DFT results

| Compound | Space group | Functional | Theoretical minimum direct energy gap [eV] |
|---|---|---|---|
| orthorhombic S | Cmme, orthorhombic | HSE06+D3 | 2.011 |